DFT results

[r2SCAN+rVV10] BaF6Re(11-20) slab (space group #166), 3.7 Å film: magnetization M = 0.4 μB/atom
[HSE06] Fe4Hf5Mn(110) slab (space group #123), 8.8 Å film: magnetization M = 0.7 μB/atom
[HSE06] CrO4Sn(100) slab (space group #119), 7.6 Å film: magnetization M = 0.3 μB/atom
[r2SCAN] Se6TlU2 (space group #71): magnetization M = 0.5 μB/atom
[PBEsol] MnPdSi2Y(100) slab (space group #119), 8.0 Å film (remark: doubtful): magnetization M = 0.1 μB/atom
[rVV10] Tl2ReBr6 (space group C2/m), sheet, 2 layers (remark: not the ground state): magnetization M = 0.3 μB/atom
[PBEsol] CoNi2Zn (space group #139): magnetization M = 0.6 μB/atom
[r2SCAN+rVV10] O6Pd2Ru (space group #162): magnetization M = 0.2 μB/atom